{"compound": "wurtzite gallium mononitride", "space_group": "P6₃mc", "system": "Cd atom occupying a Ga lattice site paired with a Cd atom occupying a Ga lattice site (Cd_Ga–Cd_Ga), charge +1, spin 3/2, about C1 symmetry, nucleus: Ga with 4 N at 1.94 Å, 5.18 Å from the atom with the most spin", "method": "PBEsol on HSE06 geometries", "C_Q(⁶⁹Ga) [MHz]": 5.67, "spin-up minus spin-down electron count in the atom's Voronoi cell [electrons]": 0.001}